At the HSE06 level, Ti on Hf's site next to interstitial O in monoclinic HfO2 (P21/c) (charge +1, spin 1/2, about C1 symmetry, nucleus: Hf with 8 O at 2.08 to 2.35 Å, 2.17 Å from the atom with the most spin) (remark: the isotropic part lacks core polarization) shows an isotropic hyperfine coupling constant of ¹⁷⁷Hf of -16.3 MHz and an axial part (A∥ − A_iso)/2 of the ¹⁷⁷Hf hyperfine tensor of -0.42 MHz.